First-principles data

CrPa8S17 in C2/m was studied in hybrid DFT (HSE06), where its theoretical min. direct gap equals 0.68 eV.
Within hybrid DFT (HSE06), K3O8TcY3 in R-3m is found to have a theoretical min. direct gap of 3.66 eV.
CsO8PdTc2 in C2/m was studied in hybrid DFT (HSE06), where its theoretical min. direct gap equals 1.25 eV.
Within hybrid DFT (HSE06), FeO8RbSi3 in P-1 is found to have a theoretical min. direct gap of 4.88 eV.
Within hybrid DFT (HSE06), Cs3Pr2ScSe6 in C2/m (remark: 4f levels left out) is found to have a theoretical min. direct gap of 2.84 eV.
IOPa in R-3m was studied in hybrid DFT (HSE06), where its theoretical min. direct gap equals 0.80 eV.
Within DFT (r2SCAN), K3Nb2O9Pu in P-3m1 is found to have a theoretical min. direct gap of 1.20 eV and a theoretical band gap including spin-orbit coupling of 1.23 eV.
Within hybrid DFT (HSE06), BiLuO6Sr2 in P21/c is found to have a theoretical min. direct gap of 3.89 eV, a theoretical band gap including spin-orbit coupling of 3.59 eV and a theoretical minimum vertical band gap in the presence of SOC of 3.89 eV.
Ag2F6InK in P21/c was studied in hybrid DFT (HSE06), where its theoretical min. direct gap equals 3.74 eV and its theoretical band gap including spin-orbit coupling equals 3.58 eV.
AlLu3O6 in R-3 was studied in hybrid DFT (HSE06), where its theoretical min. direct gap equals 6.31 eV, its theoretical band gap including spin-orbit coupling equals 6.11 eV and its theoretical minimum vertical band gap in the presence of SOC equals 6.27 eV.
Within r²SCAN+U+rVV10, Br6InTiTl2 in P-1 is found to have a theoretical min. direct gap of 1.59 eV and a theoretical band gap including spin-orbit coupling of 1.42 eV.
CoNa3O3 in P-1 was studied in hybrid DFT (HSE06), where its theoretical min. direct gap equals 3.49 eV.
RaPdO2 in Cmcm was studied in hybrid DFT (HSE06), where its theoretical min. direct gap equals 2.50 eV, its theoretical band gap including spin-orbit coupling equals 2.36 eV and its theoretical minimum vertical band gap in the presence of SOC equals 2.50 eV.
Li2MnN2 in P-3m1 was studied in hybrid DFT (HSE06), where its theoretical min. direct gap equals 2.08 eV.
Bi2Ga12O27Sr6 in R3 was studied in hybrid DFT (HSE06), where its theoretical min. direct gap equals 4.45 eV, its theoretical band gap including spin-orbit coupling equals 4.13 eV and its theoretical minimum vertical band gap in the presence of SOC equals 4.15 eV.
I5In4K in I4/m was studied in r²SCAN+rVV10, where its theoretical min. direct gap equals 1.73 eV and its theoretical band gap including spin-orbit coupling equals 1.67 eV.
CuIr2O6 in P42/mnm was studied in hybrid DFT (HSE06), where its theoretical min. direct gap equals 0.51 eV.
Within hybrid DFT (HSE06), Mg3N6Sc2U in C2/m is found to have a theoretical min. direct gap of 2.73 eV, a theoretical band gap including spin-orbit coupling of 2.63 eV and a theoretical minimum vertical band gap in the presence of SOC of 2.63 eV.
Within hybrid DFT (HSE06), RbBe2AlF8 in R-3m is found to have a theoretical min. direct gap of 9.18 eV and a theoretical band gap including spin-orbit coupling of 9.04 eV.
BaK2O4Rh in I-4m2 was studied in hybrid DFT (HSE06), where its theoretical min. direct gap equals 2.59 eV.
double perovskite LiO6ReSr2 in Fm-3m was studied in hybrid DFT (HSE06), where its theoretical min. direct gap equals 3.15 eV, its theoretical band gap including spin-orbit coupling equals 3.05 eV and its theoretical minimum vertical band gap in the presence of SOC equals 3.13 eV.
Within hybrid DFT (HSE06), Cr2FeNO10 in C2/m is found to have a theoretical min. direct gap of 3.13 eV.
Co4Cu3O12Tl in Im-3 was studied in hybrid DFT (HSE06), where its theoretical min. direct gap equals 1.95 eV, its theoretical band gap including spin-orbit coupling equals 1.92 eV and its theoretical minimum vertical band gap in the presence of SOC equals 1.92 eV.
Within hybrid DFT (HSE06), Rb3Se4V in I-43m is found to have a theoretical min. direct gap of 2.11 eV and a theoretical band gap including spin-orbit coupling of 2.04 eV.